Formula, Space group, System, Method, E_vac − E_VBM [eV]
lithium manganese phosphide (LiMnP), Pbam, (110) facet, DFT (r2SCAN), 2.9
(0001)-oriented BiGeTe3 surface, P-31m, -, r2SCAN+rVV10, 5.2
titanium technetium oxide (TiTcO4), I41md, (100) facet, DFT (r2SCAN), 6.1
arsenic (As), P-3m1, (0001) facet, r2SCAN+rVV10, 4.9
Ba3Tc2O7, I4/mmm, (001) surface, DFT (r2SCAN), 2.0
CNCl, Pmmn, (110) surface, r2SCAN+rVV10, 8.0
Cu2SiS3, Cmc21, (100) surface, DFT (r2SCAN), 5.3
cesium iron oxide (CsFeO2), Pnma, (011) facet, r2SCAN+U, 3.2